{"compound": "Al7Si", "space_group": "Fm-3m", "method": "r²SCAN", "mass per unit volume [g/cm^3]": 2.89, "energy of cohesion [eV per atom]": 3.65, "DOS at the Fermi level [per eV per atom]": 0.388}
{"compound": "TcIr2", "space_group": "Cmcm", "method": "r²SCAN", "TDDFT reflectance at 58.4 nm [%]": 36.6, "TDDFT reflectance at 30.4 nm [%]": 1.33, "TDDFT absorption depth at 58.4 nm [nm]": 3.5, "TDDFT absorption depth at 30.4 nm [nm]": 14.5}
{"compound": "CsInF4", "space_group": "Amm2", "method": "GGA-PBEsol", "calculated energy band gap [eV]": 4.5}
{"compound": "K2NiF5", "space_group": "P4/mmm", "method": "r²SCAN+U", "calculated energy band gap [eV]": 1.8}
{"compound": "Be4WO7", "space_group": "F-43m", "method": "perturbation theory (r²SCAN)", "ε_inf specified in the AMSET settings": 3.9}
{"compound": "GaTeCl", "space_group": "Pnnm", "method": "r²SCAN+D4", "static dielectric constant κ": 9}
{"compound": "Rb3Nb3O6(BO3)2", "space_group": "P31m", "method": "r²SCAN", "mass per unit volume [g/cm^3]": 4.56, "E_compound − E_competing phases [meV/atom]": -18, "energy of cohesion [eV per atom]": 6.13}
{"compound": "Cs3LuGe3O9", "space_group": "Cmcm", "method": "r²SCAN", "calculated direct band gap [eV]": 3.83}
{"compound": "YSiH", "space_group": "Cmcm", "method": "r²SCAN", "intraband plasma energy at the r2SCAN level [eV]": 3.48, "300 K resistivity of 8-nm-wide square nanowires calculated with the r²SCAN functional [μΩ cm]": 32.5, "ρph(77 K) from Ziman's resistivity formula [μΩ cm]": 2.23, "r2SCAN relative temperature coefficient of the electron-phonon resistivity, d(ln ρ)/dT, at 300 K [% per K]": 0.434, "Drude relaxation time at 300 K (r2SCAN) [fs]": 21.9, "ρ_max/ρ_min over crystal directions in r2SCAN": 2.52}
{"compound": "Ba2Ni9B6", "space_group": "R-3c", "method": "r²SCAN, from the optical spectrum", "Drude plasma frequency [eV]": 2.43}
{"compound": "defect chalcopyrite CdIn2Te4", "space_group": "I-4", "system": "carriers: electrons", "method": "a calculation of masses (PBEsol's bands fitted to HSE06's, with spin-orbit coupling)", "minimum eigenvalue of the electron effective mass tensor at the HSE06 level [m0]": 0.13, "largest principal electron effective mass (HSE06) [m0]": 0.18, "HSE06 electron DOS mass [m0]": 0.14, "assured HSE06 electron DOS effective mass [m0]": 0.14, "HSE06 Fermi surface complexity factor for electrons": 0.9, "assured HSE06 conduction-band complexity factor": 0.9}
{"compound": "Lu5Y2Pd4Ag2", "space_group": "I4/mmm", "method": "r²SCAN", "mass per unit volume [g/cm^3]": 9.89, "E_compound − E_competing phases [meV/atom]": 24, "energy of cohesion [eV per atom]": 4.65, "DOS at the Fermi level [per eV per atom]": 0.59}
{"compound": "Li5BaCd", "space_group": "P4/mmm", "method": "r²SCAN+rVV10", "mass per unit volume [g/cm^3]": 2.63, "energy of cohesion [eV per atom]": 1.71, "DOS at the Fermi level [per eV per atom]": 0.581}
{"compound": "Lu2PtN2", "space_group": "I4/mmm", "method": "r²SCAN", "mass per unit volume [g/cm^3]": 13.63, "E_compound − E_competing phases [meV/atom]": 25, "energy of cohesion [eV per atom]": 6.44, "DOS at the Fermi level [per eV per atom]": 0.10}
{"compound": "AcPt", "space_group": "Pnma", "method": "PBEsol, quasi-harmonic to first order", "average linear thermal expansion coefficient from 300 to 1000 K calculated with PBEsol [ppm/°C]": 11.4, "orientationally averaged linear TEC α at T = 300 K (GGA-PBEsol) [ppm/°C]": 11.2, "average Grüneisen parameter at 300 K (PBEsol)": 1.83}
{"compound": "BaNiSn2Sb", "space_group": "I4mm", "method": "r²SCAN", "intrinsic resistivity at 300 K [μΩ cm]": 19}